compound	symmetry	method	remark	highest zone-center phonon frequency [cm⁻¹]
VHf8	I4/mmm	MACE-MPA-0 (machine-learned potential)	without LO-TO splitting	117